DFT results

| Crystal | Symmetry | Case | Functional | Result |
|---|---|---|---|---|
| Ba-Mg-Cu compound BaMg2Cu | No. 63 | (021) surface plane | r²SCAN | specific surface energy 0.7 J m-2 |
| thallium manganese fluoride (TlMnF3) | No. 221 | - | r²SCAN | net spin moment 0.0 μ_B/atom |
| Ca-Cu-Au compound CaCu2Au4 | No. 139 | - | r²SCAN | cell volume per atom 18 Å³ per atom |
| HfSi2O6 | No. 15 | - | r²SCAN | max. principal κ_L (300 K, BTE, r2SCAN) 13.75 W/mK |
| Be4Te3Se | No. 121 | - | r²SCAN+rVV10 | formation energy -0.6 eV atom⁻¹ |
| calcium aluminum sulfide (CaAl2S4) | No. 166 | - | r²SCAN+rVV10 | shear modulus 22 GPa; E-modulus 55 GPa |
| Li2Si2O5 | Ccc2 | - | r²SCAN | K_0 83 GPa |
| Zr3SiC | No. 63 | - | r²SCAN | average interband ε_2 from 800 to 2500 nm 20.5; mean absorption cross section per unit volume of a small sphere in water at wavelengths from 700 to 1350 nm 6.98 μm² per μm³; mean absorption cross section per unit volume of a small sphere in water at wavelengths from 400 to 700 nm 14.4 μm² per μm³ |